At the r2SCAN on HSE06 geometries level, vanadium (V, which isn't a vacancy) on Al's site in α-Al2O3 (R-3c) (charge -1, spin 3/2, about C3 symmetry) shows a total spin population on the Al atoms of 0.05 electrons, a total spin population on the O atoms of 0.32 electrons and a total spin population on the V atoms of 2.63 electrons.

According to PBEsol on HSE06 geometries, a Si atom occupying an Al lattice site neighboring a Li atom occupying an Al lattice site in 2H-AlN (charge state 0, total spin 1/2, approximate point group C1) has a total spin population on the Al atoms of 0.02 electrons, a total spin population on the Li atoms of 0.02 electrons, a total spin population on the N atoms of 0.96 electrons and a total spin population on the Si atoms of 0.00 electrons.